Computed values

VSe [P63/mmc] / Boltzmann equation in r2SCAN (remark: without scattering by spins) / κ_L,max/κ_L,min (r2SCAN, 300 K) 1.6 / lowest directional κ_L at 300 K (r2SCAN) 15.3 W/m-K / κ_l,avg (300 K, phonon BTE, r2SCAN) 18.17 W/m-K
SmMnSbO [P4/nmm] / Boltzmann equation in r2SCAN (remark: without scattering by spins) / κ_L,max/κ_L,min (r2SCAN, 300 K) 2.5 / lowest directional κ_L at 300 K (r2SCAN) 2.90 W/m-K / κ_l,avg (300 K, phonon BTE, r2SCAN) 5.85 W/m-K
trigonal LiVS2 [P31m] / Boltzmann equation in r2SCAN (remark: without scattering by spins) / κ_L,max/κ_L,min (r2SCAN, 300 K) 3.5 / lowest directional κ_L at 300 K (r2SCAN) 1.59 W/m-K / κ_l,avg (300 K, phonon BTE, r2SCAN) 4.19 W/m-K